Calculated properties

When chalcopyrite ZnSiN<sub>2</sub> (biaxial ε<sub>∥</sub> = +1%, (110) plane) is calculated with PET-MAD-S 1.6 (machine-learned potential), the lowest zone-center optical phonon frequency (negative if imaginary) is 183.4 cm^-1.
We ran PET-OMat-S (machine-learned potential) on Sn<sub>3</sub>PbSi<sub>2</sub> [Imm2] (+3.6% biaxial strain parallel to (100), zero out-of-plane strain) and found that its lowest zone-center optical phonon frequency (negative if imaginary) is 37.32 cm^-1.
When A15 Ta<sub>3</sub>Au (biaxial ε<sub>∥</sub> = +0.5%, (001) plane) is calculated with PBEsol, the lowest zone-center optical phonon frequency (negative if imaginary) is 71.30 cm^-1.
We ran PBEsol on Tl<sub>2</sub>LiYI<sub>6</sub> [Fm-3m] and found that its lowest zone-center optical phonon frequency (negative if imaginary) is -41.93 cm^-1.